Q: What does SOGGA give for the (101) facet of Al2 Ba1 Si2 (I4/mmm, no. 139) (4.0 Å film)?
A: The calculated band gap is 0.00 eV.

Q: What does PBEsol give for the (11-20) surface of V4AgGaC2 (P-6m2) (5.8 Å film)?
A: The density of states within about 0.2 eV of the Fermi level is 0.789 states/eV per atom.

Task: estimate the TM result for Al2 Ga1 Ge1 La2 (P-6m2, no. 187).
Answer: density of states within about 0.2 eV of the Fermi level 0.432 states/eV per atom

Q: What does PBEsol give for the (10-10) facet of Ga3 Rh1 Sn2 Y3 (P-62m, no. 189) (6.2 Å film)?
A: The calculated band gap is 0.00 eV.

Task: estimate the r²SCAN result for the (110) facet of As1 Mo1 P1 (C2/m, no. 12) (11.8 Å film).
Answer: density of states within about 0.2 eV of the Fermi level 0.454 states/eV per atom

Task: estimate the r²SCAN result for V3PN (Cmcm).
Answer: calculated band gap 0.00 eV
In experiments on V3PN (Cmcm), the band gap is 0 eV (filled Re3B type, a metal, no gap).

Task: estimate the HSE06 result for the (11-20) facet of Ga2 Se1 Y2 (R-3m, no. 166) (8.2 Å film).
Answer: calculated band gap 0.00 eV

Q: What does HSE06 give for a Vac_Sc (q = 0) center (site 2 of 2) in Al1 O6 Sc2 Y1 (R3, no. 146) (40-atom cell)?
A: The mean outward shift of the defect site's first shell of neighbours is 0.126 Å and the largest shift of a host atom is 0.598 Å.

Task: estimate the r²SCAN result for Eu2 O5 Ti2 (P4/mmm, no. 123).
Answer: volume 12.7 Å³ per atom

Task: estimate the optPBE-vdW result for C2 Hf4 Se1 Sn1 (P-6m2, no. 187).
Answer: density of states within about 0.2 eV of the Fermi level 0.322 states/eV per atom

Q: What does r²SCAN give for the (001) surface of Pd2AsSe (P21/c) (14.2 Å film)?
A: The surface energy is 0.82 J/m².

Q: What does r2SCAN+SOC give for a Ta_W center in Cr1 Mo2 W1 (P4mm, no. 99) (1 in 8)?
A: The density of states within about 0.4 eV of the Fermi level is 0.549 states/eV per atom.